DFT results

the reaction Al(Me-amd)(C2H5)* → Al(Me-amd)* + C2H5* on Al/Ir-terminated IrAl(110), Me-amd: N,N'-dimethylacetamidinate by rev-vdW-DF2 (remark: this method puts whole depositions too far uphill) -> ΔE of reaction with adsorbates at infinite separation -0.22 eV
bare W(110), reaction Mo(NMe2)4 → Mo(NMe2)3* + NMe2* (Mo(NMe2)4 = tetrakis(dimethylamido)molybdenum) at a full inhibitor layer of bis(dimethylamino)dimethylsilane (bound by SiMe2(NMe2)2 → SiC4H12N* + C2H6N*; 1.3 per nm²), less one molecule per cell,, 1.48 nm² cell by optB88-vdW//r2SCAN+rVV10 (remark: not checked against measurements; the inhibitors move aside, over an unknown barrier) -> TS energy relative to separated reactants -2.44 eV, activation barrier relative to the adsorbed state 0.26 eV, change in transition-state energy due to the inhibitor (inhibited − uninhibited, most favorable site on each) 1.73 eV, E(adsorbed products) − E(separated reactants) -3.05 eV
freestanding (100)-oriented HfO₂ thin film 6 cation layers thick, cut from the ferroelectric orthorhombic Pca2_1 phase, polar axis c, with 1 × (3 O replaced by 2 N) on each face per 25 Å² cell by HSE06 on r2SCAN+rVV10 geometries (remark: not checked against measurements) -> E_surf (mean of both faces, relative to the crystal and free NH3 and H2O at 0 K) 5.1 J/m2, E_rel w.r.t. bulk monoclinic P21/c, NH₃(g) and H₂O(g) at 0 K 1420.2 meV per cation, polymorph energy of the bulk from which the slab was cut, measured from the monoclinic (P21/c) bulk 72.4 meV per cation, oxygen-to-nitrogen exchange reaction energy of the bare film with NH₃, evolving H₂O, per 3 O replaced by 2 N (negative when favoured) 5.682 eV, abs. face-to-face vacuum-level offset 0.01 eV, change in ionization potential relative to the bare film (from the bulk VBM, averaged over both surfaces) -0.19 eV
beta-Si₃N₄ (space group P6₃/m), point defect As_Si, charge -1, As relaxed off the site, like an interstitial beside a vacancy, no free-carrier scattering, 1e20 defects/cm³, averaged over directions by HSE06 (partly with r2SCAN force constants) + T-matrix and Boltzmann transport (remark: the same calculation in r2SCAN missed its lab check on dopants that give free carriers; may not be converged in the phonon mesh; this method makes the pure crystal's conductivity far too high) -> lattice thermal conductivity at 300 K with defect scattering from the mass difference only 120 W/m-K
GaP(001)-(2×2), H-covered, neutral As atom on P's site, one H on each dimer, 1.18 nm² cell by ωB97M-V//r2SCAN+rVV10 (remark: r2SCAN+rVV10 missed its lab check) -> segregation energy from the ninth atomic layer to the top atomic layer (a covered site) (negative if favourable) 0.13 eV, segregation energy from the ninth atomic layer to the top atomic layer (a threefold site next to one anion) (negative if favourable) -0.26 eV, segregation energy from the ninth atomic layer to the third atomic layer (negative if favourable) -0.17 eV, segregation energy from the ninth atomic layer to the fifth atomic layer (negative if favourable) -0.01 eV, segregation energy from the ninth atomic layer to the seventh atomic layer (negative if favourable) -0.04 eV
zircon-type ZrSiO₄, point defect V_Si, charge -3, spin 1/2, about Cs symmetry, nucleus: Zr with 8 O at 1.91 to 2.37 Å, 4.52 Å from the atom with the most spin by r2SCAN on HSE06 geometries (remark: this charge is never the stable one; the isotropic part is numerically unsure by about 3 MHz; the isotropic part lacks core polarization; in a test radical the isotropic part was over 25% off the all-electron value) -> isotropic hyperfine parameter a for zirconium-91 -4.32 MHz
amorphous In-Ga oxide (In:Ga = 1:1), Ga atom (bonded to 4 O at 1.81 to 1.86 Å) (the lower in coupling of 2 such), defect-free, quenched sample 2 by HSE06 on r2SCAN geometries (remark: such values missed their lab check; a learned potential made the glass) -> ⁷¹Ga quadrupolar coupling constant C_Q -13.8 MHz
gas-phase ion-pair formation e⁻ + Hf(OMe)4(OH2) → Hf(OMe)4⁻ + H2O⁺ + e⁻ by B2GP-PLYP-D3(BJ)//ωB97X-D3(BJ) (remark: not checked against measurements) -> 0 K thermochemical limit for the reaction 13.72 eV
H interstitial at the (101) twin boundary of MnP-type NiSi, 0.99 solute atoms per nm² by PBEsol (remark: not checked against measurements; a lower structure may exist) -> segregation energy from the same sort of site in bulk NiSi (negative if bound) at the most stable site -0.76 eV
substitutional Fe–S vacancy complex, with Fe at the W site, in freestanding monolayer 2H-WS₂ by HSE06 (remark: such values missed their lab check) -> (+/0) thermodynamic transition level above the valence band edge 0.14 eV, (+/0) thermodynamic transition level below the conduction band edge 2.22 eV, ε(+1/0) vs. vacuum -5.97 eV, (0/−) thermodynamic transition level above the valence band edge 1.38 eV, (0/−) thermodynamic transition level below the conduction band edge 0.99 eV, ε(0/-1) vs. vacuum -4.74 eV
*CHC → *C2 + *H over Rh(111) by harmonic transition-state theory on r2SCAN+rVV10//rev-vdW-DF2 (remark: the same calculation in rev-vdW-DF2 missed its lab check on barriers; the slab's lower magnetic state isn't used) -> log10(k1/s⁻¹), forward step, T = 200 °C 0.7, log10(k1/s⁻¹), forward step, T = 300 °C 2.9, log10(k1/s⁻¹), forward step, T = 400 °C 4.5, log10 kb (s⁻¹ per site, unit coverages) at 300 °C 6.4
hydrogen-terminated silicon (100)-(2×1) with singly capped dimer atoms and 5.1 × 10¹⁴ cm⁻² of chlorine in place of hydrogen, recoil ejection of SiCl from the surface, kick along the outward normal to the group SiCl as a whole, which has 3 Si-Si bonds to the surface and whose Si lies 1.93 Å below the highest atom, 1.18 nm² cell at 0 K, one trajectory after a recoil of 9.554 eV by r2SCAN molecular dynamics -> restoring force on SiCl at 121.74 fs 0.86 eV/Å, restoring force on SiCl at 161.34 fs 0.35 eV/Å
amorphous SiO₂ with 1.4 × 10¹⁴ free OH groups/cm², etch step (*O)3Si(OH) + HF(g) + HF(g) → (*O)2SiF(OH) + *OH + HF(g) (HF breaking the Si-O back bond, with a second HF as the proton's relay), at the Si that starts bonded to O at 1.62, O at 1.64, O at 1.64 and O at 1.66 Å, whose 1.66 Å bond breaks, 1.45 nm² cell by r2SCAN+rVV10 (remark: one patch of a glass that a learned potential made; one site of one small amorphous model; other bonds change too; the surface is metastable, as it has a lower form) -> ZPE correction to the activation energy from the adsorbed state -0.08 eV, ΔZPE (separated reactants → TS) 0.10 eV, ZPE correction to the reaction energy (separated reactants → separated products) 0.13 eV
hydroxylated monoclinic ZrO₂(1̄11) facet bearing 4.5 bridging OH groups per square nanometer, reaction O-H* + Ru(tmm)(CO)3 → O-Ru(CO)3(tmm·H)* (Ru(tmm)(CO)3 = tricarbonyl(trimethylenemethane)ruthenium) at a full inhibitor layer of butanethiol (bound by BuSH + OH* → C4H9S* + H2O; 3.0 per nm²), 1.33 nm² cell by optB88-vdW//r2SCAN+rVV10 (remark: not checked against measurements) -> TS energy relative to separated reactants 0.38 eV, activation barrier relative to the adsorbed state 1.33 eV, change in transition-state energy due to the inhibitor (inhibited − uninhibited, most favorable site on each) 0.25 eV
the aqueous cleavage of the Zr-N bond of Zr(OH)3-NHZr(OH)3 (a cluster model of the oxidised surface of a nitride of Zr) by acid hydrolysis with H3O⁺, 3 further explicit waters, etchant at 1 mol/L, hydrolysis by PBE0-D3(BJ)/SMD//B3LYP-D4 (remark: this method missed its lab check; no saddle was found, so a constrained structure stands in for it; includes the metal's uptake of water; the metal may hold too few waters; forms with a further bridge, which can be much lower, were left out) -> free energy change from the separate reactants to the Zr-N bond-breaking transition state at 25 °C -94.3 kJ/mol
reaction SiBr3* → SiBr2* + Br* on Si-terminated ZrSi2(021) (axes c < a < b) by rev-vdW-DF2 (remark: not checked against measurements) -> ΔE of reaction with adsorbates at infinite separation -0.83 eV
the Σ3 (55-7)/(-1-13)[1-10] asymmetric tilt grain boundary in fcc Al by r2SCAN (remark: a lower structure may exist) -> nearest-neighbour Al–Al spacing (minimum) 2.69 angstrom
gas-phase dissociative electron attachment e⁻ + SiCl2(NEtMe) → SiCl(NEtMe) + Cl⁻ by B2GP-PLYP-D3(BJ)//ωB97X-D3(BJ) (remark: not checked against measurements) -> 0 K thermochemical limit for the reaction -0.83 eV
the reaction CCHCHCHCO* → CCHCHCHC* + O* on Ni(111) by harmonic transition-state theory on rev-vdW-DF2 (remark: this method missed its lab check on barriers) -> log10(k1/s⁻¹), forward step, T = 200 °C 4.5, log10(k1/s⁻¹), forward step, T = 300 °C 6.0, log10(k1/s⁻¹), forward step, T = 400 °C 7.2, log10 kb (s⁻¹ per site, unit coverages) at 300 °C 0.4
cyclic C(CC)CHCHCCHCH adsorbed on the Ru(101̄1) surface by RPBE//rev-vdW-DF2 (remark: the same calculation in rev-vdW-DF2 missed its lab check) -> formation energy referenced to gas-phase CH₄ and H₂ 10.25 eV
alpha-Ge, point defect Cr_Ge, net spin 3 μB at charge -1 and 4 μB at charge -2 by DD-r2SCAN (remark: one charge would lose its carrier to a band; this level is far from its measurements; such values missed their lab check) -> vertical emission energy for radiative hole capture at charge state -2 0.69 eV
gas-phase reaction GaF3(NHMe2) → GaF3 + HNMe2 by CCSD(T)//PBE0-D3(BJ) -> bond dissociation enthalpy (BDE) at 298 K 183.3 kJ/mol
clean α-Al₂O₃(0001) surface, ordered monolayer of the carboxylic acid C12H22O2 (R-COOH → RCOO* + H*, R = undec-10-enyl, H* on a surface anion), 2.56 molecules per nm², 1 per cell by BEEF-vdW on rev-vdW-DF2 geometries (remark: not checked against measurements) -> reaction energy per molecule relative to the uncoated surface and gas-phase molecules (negative = favorable) -2.82 eV
gas-phase reaction InBr3(PH3) → InBr3 + PH3 by ωB97M(2)//PBE0-D3(BJ) (remark: this method missed its lab check) -> bond dissociation enthalpy (BDE) at 298 K 62.5 kJ/mol